hexagonal Mn3S2Se in P63mc
functional: r²SCAN
density: 3.609 g/cm3
average distance from each atom to its closest neighbor: 2.462 Å
lattice parameter a: 4.072 Å
unit-cell edge length c: 19.73 Å
avg. NN distance at the Mn site (4 neighbors): 2.486 Å

CdCN2 in I-42d
functional: PBEsol
density: 3.778 g/cm3
average distance from each atom to its closest neighbor: 1.471 Å
lattice parameter a: 9.734 Å
unit-cell edge length c: 5.657 Å
avg. NN distance at the Cd site (4 neighbors): 2.208 Å

monoclinic ReSnSSe3 in Pm
functional: r²SCAN+rVV10
density: 6.946 g/cm3
average distance from each atom to its closest neighbor: 2.494 Å
lattice parameter a: 5.668 Å
b lattice parameter: 3.640 Å
unit-cell edge length c: 6.651 Å
conventional-cell β: 91.12 degrees

monoclinic NiGe2P3 in Cm
functional: r²SCAN
density: 4.460 g/cm3
average distance from each atom to its closest neighbor: 2.235 Å
lattice parameter a: 6.418 Å
b lattice parameter: 11.10 Å
unit-cell edge length c: 6.564 Å
conventional-cell β: 109.0 degrees